Computed values

With LAK on r²SCAN geometries, we obtain for an O atom (bonded to 2 In, 1 Ga and 1 Zn; 3.70 Å from the defect) at an O vacancy (charge +2; the missing O was bonded to 2 In and 1 Ga; nearest metals In at 2.3 Å, Ga at 2.9 Å, In at 3.0 Å, Ga at 3.7 Å and Ga at 3.8 Å) in am-InGaZnO₄ (remark: such values missed their lab check; a learned potential made the glass; the sign means little, as η is near 1) a quadrupole coupling C_Q of ¹⁷O of 2.56 MHz.